Simulation summary

thortveitite (Sc2Si2O7) (C2/m), +3% biaxial strain in the (100) plane
functional: DD-RSH-CAM
computed minimum direct band gap: 8.682 eV

Fr2AsIBr4 (I4mm)
functional: r2SCAN
volume: 43.9 Å^3/atom

Ba2 Cu1 Pt1 (Amm2)
functional: LDA
volume: 27.7 Å^3/atom

Ba1 Ni1 Sb2 V1 (I-4m2)
functional: r2SCAN
lowest optical-branch frequency at the BZ center (negative for an imaginary mode): 76.00 cm⁻¹

BaGa2Sb (P4mm)
functional: r2SCAN
volume: 29.9 Å^3/atom

Al5 P4 Sb1 (I-4m2)
functional: PBEsol
lowest optical-branch frequency at the BZ center (negative for an imaginary mode): 63.27 cm⁻¹

Al2 Cd1 Se1 Te3 (P1)
functional: HSE06
computed electronic band gap: 2.50 eV

Cd1 Ga1 In1 Se2 Te2 (C2)
functional: r2SCAN+D4
static dielectric constant ε0: 10.7

Bi1 Co4 In4 Sb3 (P-43m)
functional: MACE-MPA-0 (machine-learned potential)
G_Hill: 35.30 GPa
E_VRH: 90.99 GPa
elastic stiffness constant C11: 134.2 GPa
elastic stiffness constant C12: 40.55 GPa
elastic stiffness constant C44: 29.19 GPa
Hill-averaged Poisson ratio: 0.289

Mg2CdNi3Zn2 (Immm)
functional: HSE06
remark: without LO-TO splitting
maximum zone-center phonon frequency (no LO-TO splitting): 299 cm⁻¹

Br3 F1 H1 Na5 (Cm)
functional: RS-DDH
computed electronic band gap: 6.51 eV

A15 Mo3Sn
functional: PBEsol
volume: 16.2 Å^3/atom

Be1 Mg3 N6 P2 (P1)
functional: PET-OMAD-S (machine-learned potential)
bulk modulus: 169 GPa

Co1 La3 Sn1 (Pm-3m)
functional: PET-OMat-S (machine-learned potential)
remark: without LO-TO splitting
maximum zone-center phonon frequency (no LO-TO splitting): 126 cm⁻¹

Ga1 Ge1 Pt1 Ru1 (F-43m)
functional: PBEsol
mean density of states in a window of roughly ±0.2 eV centred on EF: 1.002 states/eV per atom
⟨vF⟩: 3.003 10⁵ m/s
Drude plasma energy ħω_p averaged over directions: 5.689 eV
(ρλ)_avg over directions: 8.326 10⁻¹⁶ Ω m²

Bi2 Co1 O6 (P-31m)
functional: HSE06
bulk modulus: 121 GPa

Be2Mg2SeTe3 (R3m)
functional: HSE06
computed minimum direct band gap: 3.032 eV
hole eff. mass (directional harmonic avg.): 0.437 m_0
G_Hill: 21.87 GPa
E_VRH: 57.13 GPa
elastic stiffness constant C11: 83.14 GPa
elastic stiffness constant C12: 30.07 GPa

Cs1 H1 S1 (P21/m), +0.5% biaxial strain parallel to (010)
functional: PBEsol
static dielectric constant ε0: 12.2

NaSrTlCl6 (P312)
functional: r2SCAN
remark: without LO-TO splitting
maximum zone-center phonon frequency (no LO-TO splitting): 238 cm⁻¹

Al6 N5 P1 (P31m)
functional: HSE06
computed minimum direct band gap: 4.434 eV

Br3 Cl1 Se4 V4 (Cm)
functional: rVV10
remark: doubtful
electron effective mass m*: 1.97 m_0

Ba1 Bi1 Ca1 Pb1 (Pmmm)
functional: HSE06
computed electronic band gap: 0.00 eV

In4 P3 Sb1 (Pmm2)
functional: HISS+SOC
computed electronic band gap: 0.94 eV

Ca1 Na1 P1 (F-43m)
functional: MS2
electron effective mass m*: 0.63 m_0

HfIn2Tl (I-4m2)
functional: HSE06
remark: without LO-TO splitting
maximum zone-center phonon frequency (no LO-TO splitting): 152 cm⁻¹

Na1 P2 Rb1 Zn2 (P-3m1)
functional: r2SCAN
volume: 22.8 Å^3/atom

Cl2 H2 K1 Na3 O2 (Pm)
functional: PBEsol
remark: doubtful
hole eff. mass (directional harmonic avg.): 3.711 m_0

Ag3AuTeSe (R3), -0.8% biaxial strain in the (0001) plane
functional: PBEsol
lowest optical-branch frequency at the BZ center (negative for an imaginary mode): 52.00 cm⁻¹

Fe1 O1 Se2 Y1 (C2/m)
functional: SevenNet-0 (machine-learned potential)
θD from elastic constants: 294.1 K

Ge2 In3 Sb3 Sn1 (R3)
functional: PBEsol+D3(BJ)
heat of formation: 0.02 eV per atom

Ca1 Rh1 Si3 (I4mm)
functional: PBEsol
volume: 16.9 Å^3/atom

Al3 O8 Sc1 Zn2 (R-3m)
functional: PBEsol+U
computed minimum direct band gap: 4.165 eV